Simulation summary

Formula; Space group; Method; Result; lab value
Se; Cc, #9; r²SCAN+rVV10; ΔHf 0.10 eV per atom; Se (amorphous): formation enthalpy = 5 kJ/mol (relative to trigonal Se)
La6CoRhPt2; R3; DFT-r2SCAN; "shortest La–Co distance 2.84 Å; shortest La–Pt distance 2.93 Å; shortest La–Rh distance 2.94 Å"; -
MnCo3Al4; P4/mmm; DFT-r2SCAN; mean atomic volume 11.9 Å3/atom; -
Mg6SnZn; P4/mmm, #123; DFT-r2SCAN; absorptive part ε2 of the interband dielectric function averaged from 800 to 2500 nm 45; -
InSe3Y; R3m, #160; r²SCAN+rVV10; "number of 4d electrons per yttrium atom in filled states 1.8; number of 5s electrons per indium atom in filled states 1.0; VBM-referenced center of mass of the occupied In 5s partial DOS -6.20 eV; number of 5p electrons per indium atom in filled states 1.5; number of 4p electrons per selenium atom in filled states 4.6; VBM-referenced center of mass of the occupied Se 4p partial DOS -1.94 eV"; -
Ca2GePt; P21/m, #11; DFT-r2SCAN; elastic modulus c46 -0.7 GPa; -
BaCaCuSr2; P4/mmm, #123; DFT-r2SCAN; "absorptive part of the interband relative permittivity at 0.5 eV 52; absorptive part of the interband relative permittivity at 0.75 eV 44; absorptive part of the interband relative permittivity at 1 eV 24; absorptive part of the interband relative permittivity at 1.25 eV 15; absorptive part of the interband relative permittivity at 1.5 eV 13; absorptive part of the interband relative permittivity at 2 eV 9.3"; -
NiAu4Zn2; I4/mmm; DFT-r2SCAN; N(EF) including spin-orbit coupling 0.22 per eV per atom; -
La4O12Ti3; P-1, #2; r²SCAN shifted to the HSE06 gap; "589 nm refractive index for polarization 57° off the c-axis 2.06; refractive index at 589 nm for light polarized at 21° to a 2.12; refractive index at 589 nm in a direction 37° from the b axis 2.13"; -
As3FSr6; Cmc21, #36; r²SCAN+rVV10; "mean net atomic charge of Sr from Bader analysis 1.31 e; mean net atomic charge of As from Bader analysis -2.29 e; mean net atomic charge of F from Bader analysis -0.96 e"; -
CaCl2I2K2; I4/mmm, #139; r²SCAN+rVV10; ΔHf -2.15 eV per atom; -
Ba3MgO9Rh2; P63/mmc, #194; DFT-r2SCAN; "highest spin moment in any atom-centred sphere 0.80 μ_B; energy difference E_non-AM − EAM between the most stable non-altermagnetic and altermagnetic orders -32 meV per magnetic atom"; -
Al5Rh6Ti; Cmmm, #65; DFT-r2SCAN; "Re εr at 633 nm wavelength 7.0; Im(ε) at 633 nm 14"; -
Pd8SiTe2; C2/m, #12; DFT-r2SCAN; "volume-normalized absorption cross section of a small nanosphere in water (400–700 nm) 19 μm²/μm³; volume-normalized absorption cross section of a small nanosphere in water (700–1350 nm) 5.5 μm²/μm³"; -
LaSSe2; Cmcm, #63; r²SCAN+rVV10; "Se–Se nearest-neighbor distance 2.80 Å; shortest La–S distance 2.90 Å"; -
C16H14O6; Pba2, #32; r²SCAN+rVV10; energy separation between the two highest valence bands 0.00 eV; -
Rh4Zn2InSn; P4/mmm; DFT-r2SCAN; "elastic modulus c11 303 GPa; elastic modulus c12 117 GPa; elastic modulus c13 143 GPa; elastic modulus c33 272 GPa; elastic modulus c44 93.0 GPa; elastic modulus c66 65.6 GPa"; -
ScRuP; Pnma; DFT-r2SCAN; "colour parameter L* 74; CIE a* 3; yellowness (b*) 0.00; CIE 1976 a,b chroma 3"; -
Ga2MgPd3; P4/mmm, #123; DFT-r2SCAN; "Re εr at 633 nm wavelength -7.7; Im(ε) at 633 nm 4.9"; -
NiSnF4; P-1; r²SCAN+U; "B/G ratio 1.21; longitudinal sound velocity 3.91 km s⁻¹; shear-wave speed cs 2.45 km s⁻¹; mean sound speed 2.70 km s⁻¹; θ_Debye 339 K; minimum lattice contribution to the thermal conductivity 0.87 W/(m K)"; -
Al9LaMg2; R-3m, #166; DFT-r2SCAN; "volume-normalized absorption cross section of a small nanosphere in water (400–700 nm) 7.9 μm²/μm³; volume-normalized absorption cross section of a small nanosphere in water (700–1350 nm) 2.1 μm²/μm³"; -
IrSn4; P3121, #152; DFT-r2SCAN; bulk elastic modulus 90 GPa; -
B2Fe2K2O7; P321, #150; r²SCAN+U; net magnetic moment μ 0.00 μB/atom; -
AsBi12O20; I23, #197; DFT-r2SCAN; "Vzz(Bi) -57.8 ×10²¹ V/m²; electric field gradient asymmetry η at the bismuth nucleus 0.27; absolute value of the nuclear quadrupole coupling constant of bismuth 589 MHz; highest ν_NQR(Bi) 97.6 MHz; Vzz(As) 0.00 ×10²¹ V/m²"; -
ZrCoCuAl; F-43m; DFT-r2SCAN; "elastic modulus c11 212 GPa; elastic modulus c12 105 GPa; elastic modulus c44 82.2 GPa"; -
AuLuNi4; F-43m, #216; DFT-r2SCAN; "Vzz(Lu) 0.00 ×10²¹ V/m²; Vzz(Ni) 0.36 ×10²¹ V/m²; electric field gradient asymmetry η at the nickel nucleus 0.00; absolute value of the nuclear quadrupole coupling constant of nickel 1.42 MHz; highest ν_NQR(Ni) 0.711 MHz; Vzz(Au) 0.00 ×10²¹ V/m²"; -
Cl6Na3V; C2, #5; r²SCAN+U+rVV10; "mean Na Bader volume 8.9 Å^3; mean V Bader volume 9.4 Å^3; mean Cl Bader volume 32.8 Å^3"; -
O3SrZr; R-3c, #167; DFT-r2SCAN; "number of 4d electrons per zirconium atom in filled states 1.8; VBM-referenced center of mass of the occupied Zr 4d partial DOS -2.66 eV; number of 2p electrons per oxygen atom in filled states 5.1; VBM-referenced center of mass of the occupied O 2p partial DOS -1.58 eV"; -
LaN2Ta; Pnma, #62; DFT-r2SCAN; "elastic modulus c44 124 GPa; elastic modulus c55 132 GPa; elastic modulus c66 123 GPa"; -
MgZnIn2; P4/mmm; DFT-r2SCAN; "Zn 3d partial density of states at the Fermi level per eV per Zn atom 0.008; In 5s partial density of states at the Fermi level per eV per In atom 0.11; In 5p partial density of states at the Fermi level per eV per In atom 0.36"; -
MnFe3P4; Pm; DFT-HSE06; calculated energy band gap 0.00 eV; -
Cs3Pm2SmTe6; C2/m; r²SCAN+rVV10 shifted to the HSE06 gap; "refractive index at 589 nm normal to the ab plane 2.64; na(589 nm) 2.89; n (E ∥ b, λ = 589 nm) 2.89"; -